DFT results

Q: What does r²SCAN+rVV10 on rescaled rev-vdW-DF2 geometries give for the CoSi(100) slab with one Zr atom substituted at the Si site 0.6 Å below its Co/Si-terminated surface (remark: the same calculation in rev-vdW-DF2 missed its lab check on pure metals; the slab may have a lower magnetic state)?
A: The solute segregation energy (zero at the corresponding site 4.4 Å deep, negative where this site is more stable) is -1.31 eV.

Q: What does r²SCAN (VASP) give for interstitial Na at the intrinsic stacking fault on (111) in C in Fd-3m (charge +1) (remark: not checked against measurements)?
A: The ΔE_seg, most favourable site in the fault, negative values favouring segregation is -3.147 eV.

Task: estimate the r²SCAN (VASP) result for Te on N's site at the intrinsic stacking fault on (111) in AlN in F-43m (charge +1) (remark: not checked against measurements; uncertain by about 0.02 eV from the potential step across the fault).
Answer: dopant segregation energy at the site closest to the fault plane, taken from the side of the polar fault with the lower dopant energy, negative values meaning segregation is favored 0.617 eV and minimum segregation energy over sites near the planar fault, for the side of the polar fault on which the defect has the lower energy, negative if bound to the fault -0.250 eV

Q: What does r²SCAN+rVV10 on rescaled rev-vdW-DF2 geometries give for niobium substituted for one silicon atom 1.4 Å beneath the silicon-terminated (011) surface of RhSi with the MnP-type structure (axes b < a < c) (remark: the same calculation in rev-vdW-DF2 missed its lab check on pure metals; a whole plane shifted sideways, so it may depend on the slab's size; reference state: a whole plane shifted sideways, so it may depend on the slab's size)?
A: The solute segregation energy (zero at the corresponding site 4.2 Å deep, negative where this site is more stable) is -0.13 eV.

Task: estimate the r²SCAN (VASP) result for Pb on Au's site at the coherent twin boundary on (111) in Au in Fm-3m (remark: not checked against measurements).
Answer: E_seg at the site nearest the fault plane, negative for binding -0.062 eV

Q: What does RPBE on r²SCAN geometries give for Re on Ag's site at the coherent twin boundary on (111) in Ag in Fm-3m (remark: not checked against measurements)?
A: The E_seg at the site nearest the fault plane, negative for binding is 0.047 eV and the segregation energy at the lowest-energy site near the fault (negative = bound) is 0.012 eV.

Q: What does rev-vdW-DF2 give for Nb in place of one Si atom 0.6 Å below the Ni-terminated δ-Ni2Si(100) surface (axes b < a < c) (remark: this method missed its lab check on pure metals; reference state: metastable, as a structure with a displaced host atom lies lower)?
A: The solute segregation energy (zero at the corresponding site 3.5 Å deep, negative where this site is more stable) is -0.01 eV.

Task: estimate the PBEsol on rescaled r²SCAN geometries (VASP) result for Cr interstitial at the (111) coherent twin boundary in cubic germanium (Ge) in Fd-3m (charge +1) (remark: not checked against measurements).
Answer: ΔE_seg, most favourable site in the fault, negative values favouring segregation -0.004 eV

Task: estimate the rev-vdW-DF2 result for substitutional Pd on one Si site 2.7 Å below the Si-terminated IrSi(011) surface (axes b < a < c) (remark: this method missed its lab check on pure metals; reference state: a whole plane shifted sideways, so it may depend on the slab's size).
Answer: solute segregation energy (zero at the corresponding site 4.5 Å deep, negative where this site is more stable) 0.14 eV

Task: estimate the r²SCAN (VASP) result for interstitial Li at the coherent twin boundary on (111) in BAs in F-43m (a rotation twin, charge +1) (remark: not checked against measurements; uncertain by about 0.005 eV from the potential step across the fault).
Answer: minimum segregation energy over sites in the planar fault, for the side of the polar fault on which the defect has the lower energy, negative if bound to the fault 0.015 eV and minimum segregation energy over sites near the planar fault, for the side of the polar fault on which the defect has the lower energy, negative if bound to the fault -0.001 eV

Task: estimate the PBEsol on r²SCAN geometries result for substitutional V solute on the Pt site at a coherent (111) twin boundary in cubic platinum (Pt) in Fm-3m (remark: not checked against measurements; the reference site may not be converged; this method finds another magnetic state).
Answer: E_seg at the site nearest the fault plane, negative for binding -0.018 eV and segregation energy at the lowest-energy site near the fault (negative = bound) -0.031 eV

Task: estimate the RPBE on r²SCAN geometries result for V on Ti's site at the I2 stacking fault on (0001) in Ti in P63/mmc (remark: not checked against measurements; this method finds another magnetic state).
Answer: E_seg at the site nearest the fault plane, negative for binding -0.096 eV

Task: estimate the r²SCAN (VASP) result for antimony on a selenium site at an I2-type (0001) stacking fault in hexagonal cadmium selenide (CdSe) in P6_3mc (charge -1) (remark: not checked against measurements; uncertain by about 0.01 eV from the potential step across the fault).
Answer: dopant segregation energy at the site closest to the fault plane, taken from the side of the polar fault with the lower dopant energy, negative values meaning segregation is favored 0.004 eV and minimum segregation energy over sites near the planar fault, for the side of the polar fault on which the defect has the lower energy, negative if bound to the fault -0.007 eV

Q: What does PBEsol on r²SCAN geometries give for hafnium on a zirconium site at a coherent twin boundary on (111) passing through the cation plane in cubic zirconium mononitride (ZrN) in Fm-3m (remark: not checked against measurements)?
A: The E_seg at the site nearest the fault plane, negative for binding is 0.076 eV and the segregation energy at the lowest-energy site near the fault (negative = bound) is -0.045 eV.

Task: estimate the BEEF-vdW on rescaled rev-vdW-DF2 geometries result for I in place of one Sc atom 2.6 Å below the Sc-terminated ScSi(010) surface (axes c < a < b) (remark: the same calculation in rev-vdW-DF2 missed its lab check on pure metals; reference state: run without spin, though it may be magnetic; reference state: metastable, as a structure with a displaced host atom lies lower).
Answer: solute segregation energy (zero at the corresponding site 4.8 Å deep, negative where this site is more stable) -0.04 eV

Q: What does BEEF-vdW on rescaled rev-vdW-DF2 geometries give for a single W-for-Si substitution in the surface plane of Ti5Si3(0001) with mixed Si/Ti termination (remark: the same calculation in rev-vdW-DF2 missed its lab check on pure metals; reference state: run without spin, though it may be magnetic)?
A: The solute segregation energy (zero at the corresponding site 5.1 Å deep, negative where this site is more stable) is -0.15 eV.